Computed values

AsRhTe, (001) film, with a thickness of about 12 Å
functional: WC
valence band maximum below the vacuum level: 4.79 eV

AlB2-type magnesium diboride, Ga-on-B substitution (Ga_B), 1 of 48 replaced
functional: PET-MAD-S 1.6 (machine-learned potential)
substitution energy E_sub: 1.82 eV

Br2Cl4Fr2Po(101) slab [No. 139], d_slab = 12.4 Å
functional: hybrid DFT (HSE06)
electron affinity (EA): 2.98 eV

S4VZr(010) slab [No. 7], d_slab = 18.1 Å
functional: DFT (PBEsol)
density of electronic states g(E) within roughly 0.2 eV on either side of the Fermi level: 0.326 states/eV per atom
spin polarisation of the electronic states near the Fermi level: 96.27 %
maximum local spin moment: 1.202 μB

CaAu10Ag2 [P-1], Mg substituting for Ag, 1 in 4
functional: DFT (r2SCAN)
substitution energy E_sub: -1.25 eV

Al7Cu [No. 123], Mn-on-Cu substitution (Mn_Cu), 1 of 8 replaced
functional: DFT (r2SCAN)
remark: doubtful
net spin magnetic moment per cell: 3.23 μB

La4AsTe3 [R-3m], (10-10) surface, 6.4 Å film
functional: hybrid DFT (HSE06)
density of electronic states g(E) within roughly 0.2 eV on either side of the Fermi level: 0.515 states/eV per atom

Co3V [No. 221], Cr-on-vanadium substitution (Cr_V), 1 of 8 replaced
functional: DFT (PBEsol)
substitution energy E_sub: 0.85 eV

BeCdSSe(11-20) slab [No. 156], d_slab = 5.7 Å
functional: DFT (r2SCAN)
surface energy per unit area: 0.16 J m⁻²

As5Ga5In2P2 [No. 1], Al-on-In substitution (Al_In) (next to 4 As), 1 of 4 replaced
functional: DFT (PBEsol)
substitution energy E_sub: -0.56 eV

Al2Ga3N2P3(010) slab [No. 8], d_slab = 3.6 Å
functional: hybrid DFT (HSE06)
electron affinity (EA): 3.13 eV

Ir2Si3Ti3 [No. 63], Cu-on-Ir substitution (Cu_Ir), 1 of 12 replaced
functional: DFT (PBEsol)
substitution energy E_sub: 1.19 eV

Br4STl6 [No. 128]
functional: DFT (r2SCAN)
lattice parameter along the a axis: 8.812 angstrom
length of lattice vector c: 9.443 angstrom

CoNiPtSi3 [No. 160]
functional: PET-OMat-S (machine-learned potential)
remark: without LO-TO splitting
top zone-centre optical mode: 380 cm^-1

AcBaIO2 [No. 107]
functional: DD-RSH-CAM
calculated energy band gap: 5.48 eV

Au3CuIn2 [No. 99], Al-on-In substitution (Al_In) (next to 6 Au and 4 Cu), 1 of 8 replaced
functional: DFT (PBEsol)
density of electronic states g(E) within roughly 0.4 eV on either side of the Fermi level: 0.328 states/eV per atom

Al3Ca3IrSi2(10-10) slab [No. 189], d_slab = 11.8 Å
functional: DFT (r2SCAN)
surface energy per unit area: 1.09 J m⁻²

Y3PdZn3Ge2 [P-62m], (10-10) surface, 17.8 Å film
functional: DFT (r2SCAN)
density of electronic states g(E) within roughly 0.2 eV on either side of the Fermi level: 0.403 states/eV per atom

Y8Ti [I4/mmm], (100) surface, 10.4 Å film
functional: DFT (r2SCAN)
density of electronic states g(E) within roughly 0.2 eV on either side of the Fermi level: 1.774 states/eV per atom

Pd3TiZn2 [No. 123]
functional: PET-OMat-S (machine-learned potential)
minimum optical phonon frequency ω_min at the Γ point (imaginary modes negative): 78.05 cm^-1

As8Ge2PbSnZn4 [No. 5]
functional: PET-MAD-S 1.6+D3(BJ) (machine-learned potential)
G_VRH: 34.76 GPa
modulus of elasticity (Hill average): 88.06 GPa
max. Γ phonon freq. (computed cell): 260.5 cm^-1
mixing enthalpy with respect to I-4 Zn2SnGeAs4 and I-4 Zn2PbGeAs4: 0.906 meV/atom
Poisson's ratio (Hill): 0.267
polycrystalline longitudinal sound velocity: 4.337 km/s

tetragonal Heusler MnRh2Sb(100) slab, d_slab = 8.2 Å
functional: MACE-MPA-0 (machine-learned potential)
surface energy per unit area: 1.18 J m⁻²

GaMgNi2(110) slab [No. 123], d_slab = 8.3 Å
functional: hybrid DFT (HSE06)
remark: doubtful: it includes the strain energy of another functional's geometry
surface energy per unit area: 1.21 J m⁻²

MgMoN2(11-20) slab [No. 194], d_slab = 4.3 Å
functional: MS1
electron affinity (EA): 3.74 eV

cuprous chromite [No. 63]
functional: PBEsol+DMFT
largest screened d-shell local moment in the paramagnetic phase: 2.892 μB
largest instantaneous d-shell moment m_inst: 3.042 μB

AgIIn2Te3 [No. 1], neutral In vacancy (V_In) (next to 4 Te), vs. pure elements, 28 atoms/cell
functional: DFT (LDA)
remark: doubtful: it includes the strain energy of another functional's geometry
energy of formation: 2.70 eV

Cu3Ni(100) slab [No. 139], d_slab = 8.9 Å
functional: DFT (r2SCAN)
average nearest-neighbor distance: 2.462 angstrom
film thickness t from the outermost nuclear positions: 7.104 angstrom
shortest interatomic contact: 2.434 angstrom

InSbTe2(11-20) slab [No. 160], d_slab = 10.7 Å
functional: WC
remark: doubtful: it includes the strain energy of another functional's geometry
surface energy per unit area: 0.36 J m⁻²

O6SnV2 [No. 8]
functional: hybrid DFT (HSE06)
total magnetic moment per atom: 0.22 Bohr magnetons per atom

SrZn2Al5 [Immm], (100) surface, 10.4 Å film
functional: DFT (PBEsol)
surface energy per unit area: 0.84 J m⁻²

Y8C3NSe4 [R-3m], Cl substituting for Se (site 1 of 2), 1 in 8
functional: PET-OMat-S (machine-learned potential)
substitution energy E_sub: -0.18 eV

GaNb4Se2Te6 [No. 44], neutral Se vacancy (V_Se), vs. pure elements, 26 atoms/cell
functional: DFT (PBEsol)
energy of formation: 3.81 eV